First-principles data

(111) face of silicon with one hydrogen atom bonded to each outermost atom, recoil ejection of SiH from the surface, kick 50° from the outward normal at a random open azimuth to the group SiH as a whole, which has 3 Si-Si bonds to the surface and whose Si lies 1.50 Å below the highest atom, 1.15 nm² cell at 0 K, one trajectory after a recoil of 10.3 eV by r2SCAN molecular dynamics → rise of the SiH (at 117.46 fs) 3.51 Å, rise of the SiH (at 156.97 fs) 4.01 Å, rise of the SiH (at 212.06 fs) 4.50 Å